First-principles data

PET-OMat-S (machine-learned potential) predicts that Ca4HgSn2 (#166) has a VRH shear modulus G of 22.69 GPa, a Young's modulus E in the Hill approximation of 55.16 GPa, a C11 of 62.74 GPa, a C12 of 17.12 GPa, a C13 of 17.37 GPa and a C33 of 61.57 GPa. PET-MAD-S 1.6 (machine-learned potential) predicts that Pd7Cd (#225) has a VRH shear modulus G of 44.27 GPa, a Young's modulus E in the Hill approximation of 121.5 GPa, a C11 of 191.9 GPa, a C12 of 142.6 GPa, a C44 of 65.46 GPa and a polycrystalline Poisson's ratio ν (Hill average) of 0.373. MACE-MPA-0 (machine-learned potential) predicts that Rb2LiAuH6 (#139) has a VRH shear modulus G of 10.79 GPa, a Young's modulus E in the Hill approximation of 26.19 GPa, a C11 of 29.75 GPa, a C12 of 9.85 GPa, a C13 of 8.29 GPa and a C33 of 25.30 GPa. SevenNet-0 (machine-learned potential) gives ScAuIn (#189) a VRH shear modulus G of 11.89 GPa, a Young's modulus E in the Hill approximation of 34.06 GPa, a C11 of 105.9 GPa, a C12 of 81.77 GPa, a C13 of 76.10 GPa and a C33 of 86.50 GPa. SevenNet-l3i5 (machine-learned potential) gives Mg3Y2CuAu (P1) a VRH shear modulus G of 15.57 GPa, a Young's modulus E in the Hill approximation of 41.86 GPa, an ω_max(Γ) of the simulation cell of 237.6 1/cm, a configurational energy (Amm2 ordering taken as zero) of -0.618 meV atom⁻¹, a polycrystalline Poisson's ratio ν (Hill average) of 0.344 and an aggregate compressional wave velocity VP of 3.572 km s⁻¹. PET-MAD-S 1.6 (machine-learned potential) gives BeAg2GeTe4 (#40) a VRH shear modulus G of 15.78 GPa, a Young's modulus E in the Hill approximation of 42.20 GPa, a polycrystalline Poisson's ratio ν (Hill average) of 0.337, an aggregate compressional wave velocity VP of 3.341 km s⁻¹, a speed of sound (shear waves, polycrystal) of 1.655 km s⁻¹ and a Debye characteristic temperature from elastic data of 179.8 K. SevenNet-l3i5 (machine-learned potential) predicts that FeNi3 (#139) has a VRH shear modulus G of 72.48 GPa, a Young's modulus E in the Hill approximation of 189.0 GPa, a C11 of 211.2 GPa, a C12 of 140.2 GPa, a C13 of 129.9 GPa and a C33 of 223.1 GPa. PET-MAD-S 1.6 (machine-learned potential) predicts that Ag3AuIn8 (#72) has a VRH shear modulus G of 13.35 GPa, a Young's modulus E in the Hill approximation of 37.07 GPa, an ω_max(Γ) of the simulation cell of 163.1 1/cm, a configurational energy (P422 ordering taken as zero) of -1.488 meV atom⁻¹, a polycrystalline Poisson's ratio ν (Hill average) of 0.389 and an aggregate compressional wave velocity VP of 2.877 km s⁻¹. MACE-MPA-0 (machine-learned potential) predicts that Au3In (Pmmn) has a VRH shear modulus G of 11.89 GPa, a Young's modulus E in the Hill approximation of 34.36 GPa, a polycrystalline Poisson's ratio ν (Hill average) of 0.445, an aggregate compressional wave velocity VP of 2.780 km s⁻¹, a speed of sound (shear waves, polycrystal) of 0.878 km s⁻¹ and a Debye characteristic temperature from elastic data of 111.6 K. MACE-MPA-0 (machine-learned potential) predicts that Cu8Ga (#139) has a VRH shear modulus G of 42.86 GPa, a Young's modulus E in the Hill approximation of 115.4 GPa, a C11 of 211.5 GPa, a C12 of 51.63 GPa, a C13 of 111.3 GPa and a C33 of 156.5 GPa. SevenNet-0 (machine-learned potential) gives Ta2Co2AlP (I-42d) a VRH shear modulus G of 32.57 GPa, a Young's modulus E in the Hill approximation of 92.27 GPa, a C11 of 252.0 GPa, a C12 of 144.0 GPa, a C13 of 153.3 GPa and a C33 of 255.1 GPa. MACE-MPA-0 (machine-learned potential) predicts that In5GaS8 (#82) has a VRH shear modulus G of 15.06 GPa, a Young's modulus E in the Hill approximation of 40.29 GPa, a C11 of 63.60 GPa, a C12 of 31.65 GPa, a C13 of 32.22 GPa and a C33 of 54.35 GPa.